Calculated properties

[DLPNO-CCSD(T)/CBS//B3LYP-D4 plus ωB97M-V/SMD solvation] formation of SiHF(OH)2 and SiH4 from HF and SiH(OH)2(SiH3) in aqueous solution, undissociated solutes at 1 mol L⁻¹ in pure water, no explicit solvent molecules (remark: checked against only a few measurements; the continuum hydrates HF too weakly): free-energy change ΔG from reactants to products at 25 °C = -164.0 kJ/mol